Computed values

We ran r2SCAN with HSE06 band edges on Mn on Ti's site in rhombohedral BaTiO3 (R3m) (remark: a charge may not be stable; this method missed its lab check on levels) and found that its zero phonon line (hole capture at charge -1) is 2.28 eV, its relaxation energy (hole capture at charge -1) is 1.00 eV, its mean phonon energy (hole capture at charge -1) is 65 meV, its lower bound on the Huang Rhys factor (hole capture at charge -1) is 15.3, its classical barrier to nonradiative capture (hole capture at charge -1) is 0.41 eV and its emission width at 300 K (hole capture at charge -1) is 0.65 eV.
When Ir_Y in trigonal YOF is calculated with HSE06, the zero phonon line (electron capture at charge 0) is 3.52 eV, the relaxation energy (electron capture at charge 0) is 1.27 eV, the mean phonon energy (electron capture at charge 0) is 76 meV, the lower bound on the Huang Rhys factor (electron capture at charge 0) is 16.6, the classical barrier to nonradiative capture (electron capture at charge 0) is 1.00 eV and the emission peak if radiative (electron capture at charge 0) is 2.25 eV.
When Cu on Zn's site in MgZn7Se8 (F-43m) (an ordered alloy, on the 4b site with 4 Se neighbours at a mean 2.47 Å) is calculated with DD-RSH-CAM (remark: this method missed its lab check on levels), the zero phonon line (electron capture at charge 0) is 1.36 eV, the relaxation energy (electron capture at charge 0) is 0.20 eV, the mean phonon energy (electron capture at charge 0) is 25 meV, the lower bound on the Huang Rhys factor (electron capture at charge 0) is 7.9, the classical barrier to nonradiative capture (electron capture at charge 0) is 1.68 eV and the emission peak if radiative (electron capture at charge 0) is 1.16 eV.